Computed values

With PBEsol, we obtain for Al₂BaS₄ (I422) a cell volume per atom of 24.7 A^3/atom.